When MgZn<sub>3</sub>Te<sub>4</sub> [P3m1] is calculated with r²SCAN, the volume is 29.8 Å³ per atom.
We ran r²SCAN on NiPt<sub>5</sub>Fe<sub>2</sub> [I4/mmm] and found that its volume is 14.2 Å³ per atom.